First-principles data

Mg2Zn3S4Se (1 0 0) [I-4m2, no. 119], 3.9 Å thick film by HSE12 => electron affinity (EA) 2.85 eV